Q: What does r2SCAN+rVV10 give for the reaction acetone → C3H6O(CH3)* (in which the surface's Si-C bond parts, with what it took from the surface in brackets) on methylated amorphous SiO2 (a model of SiOCH), with 2.8 Si-CH3 and 1.4 OH per nm² (1.45 nm² cell) (remark: one patch of a glass that a learned potential made; the slab may have a lower form)?
A: The O–Si separation at the saddle point for the bond that forms is 1.82 Å, the C-C separation at the saddle point (bond formed in the reaction) is 2.08 Å, the d_TS(Si–C) of the bond cleaved in the reaction is 2.16 Å and the lower limit of the transition-state imaginary frequency is 756 1/cm.